formula  space group  case  functional  remark  surface energy [J/m²]
HfLi2TeO6  #34  (012)-oriented surface  r2SCAN+rVV10  perhaps lowered by a distortion  1.51
KNO  Imm2  (110) surface  r2SCAN+rVV10  perhaps lowered by a distortion  0.16
CoGe  #14  (011)-oriented surface  DFT-r2SCAN  -  1.14
NbAu2SbO6  #12  (010)-oriented surface  DFT-r2SCAN  -  0.80